DFT results

Compound  Space group  Theory  Result
Sr2Ag4In5  Fmmm  r2SCAN  DOS at the Fermi level 0.36 per eV per atom
ZrAl5 intermetallic  Cmmm  r2SCAN  intensity reflection coefficient at 450 nm 64 %; intensity reflection coefficient at 550 nm 62 %; intensity reflection coefficient at 633 nm 61 %; intensity reflection coefficient at 650 nm 62 %
LaPd2Al intermetallic  Pnma  r2SCAN  average volume of lanthanum atoms by Bader partitioning 21.6 Å3; average volume of palladium atoms by Bader partitioning 24.3 Å3; average volume of aluminum atoms by Bader partitioning 9.9 Å3
C8H5F  P21  r²SCAN+rVV10  elastic constant C11 25.7 GPa; elastic constant C12 5.8 GPa; elastic constant C13 5.8 GPa; elastic constant C22 14.6 GPa; elastic constant C23 10.0 GPa; elastic constant C33 11.4 GPa
Ce3Si2 (cerium silicide)  P4/mbm  r2SCAN  Fermi-level DOS projected onto Ce 5d orbitals (per eV per Ce atom) 0.61; Fermi-level DOS projected onto Ce 4f orbitals (per eV per Ce atom) 1.17; Fermi-level DOS projected onto Si 3p orbitals (per eV per Si atom) 0.12
Mg2In8Ga intermetallic  P4/mmm  r2SCAN  ρλ product along the least favorable axis 12.7 ×10⁻¹⁶ Ω m²
Ca2InSn intermetallic  P4/mmm  r2SCAN  unscreened free-electron (Drude) plasma energy 4.61 eV; lowest of the three principal unscreened plasma energies 3.60 eV; lowest plasmon energy ħω_pl 11.74 eV; plasmonic quality factor −ε1/ε2 at 633 nm 0.78; solar absorptance at zero transmittance 38 %; daylight transmittance of a 10 nm film 39 %
Y3Mg2Pd3In intermetallic  Amm2  r2SCAN  imaginary part of the dielectric constant due to interband transitions at 0.5 eV 94; imaginary part of the dielectric constant due to interband transitions at 0.75 eV 53; imaginary part of the dielectric constant due to interband transitions at 1 eV 35; imaginary part of the dielectric constant due to interband transitions at 1.25 eV 22; imaginary part of the dielectric constant due to interband transitions at 1.5 eV 15; imaginary part of the dielectric constant due to interband transitions at 2 eV 15
Ce2YRu2 intermetallic  C2/c  r2SCAN  E_form -0.4 eV/atom
Rh6Zn2B (rhodium zinc boride)  Fm-3m  r2SCAN  imaginary part of the dielectric constant due to interband transitions at 3 eV 12; imaginary part of the dielectric constant due to interband transitions at 5 eV 4.1
Cu5NiS4 (copper nickel sulfide)  Pmmn  HSE06  calculated VBM–CBM gap 0.0 eV
Cu2F3 (copper fluoride)  C2/c  HSE06  size of the largest magnetic moment inside any copper atomic sphere 0.43 μB
Nb2FeIr5 intermetallic  Amm2  r2SCAN  mass per unit volume 17 g/cm3
Ni2AuSe4 (nickel gold selenide)  P-1  r2SCAN  hyperbolic window width 0.00 eV; mean imaginary part of the interband dielectric function from 800 to 2500 nm 22
TaAgAu4 intermetallic  P4/mmm  r2SCAN  DOS at the Fermi level 0.44 per eV per atom
C12H16Cl2CuN8  C2/c  r²SCAN+rVV10  average QTAIM charge of Cu 1.15 e; average QTAIM charge of C 0.29 e; average QTAIM charge of N -0.82 e; average QTAIM charge of H 0.22 e; average QTAIM charge of Cl -0.78 e